| crystal | method | remark | static relative permittivity |
|---|---|---|---|
| 56ZnO–34SnO₂–10WO₃ glass (mol%) | r²SCAN | a learned potential made the glass | 16.651 |
| Al₀.₃₆Zr₀.₃₁Hf₀.₂₂La₀.₁₁O₁.₅₈₆N₀.₁₁₉ glass | r²SCAN | a learned potential made the glass | 17.192 |
| 90.7TiO₂–9.3Nb₂O₅ glass (mol%) | r²SCAN | a learned potential made the glass | 31.736 |
| amorphous In38Sn35Zn27 oxide | r²SCAN | a learned potential made the glass | 14.933 |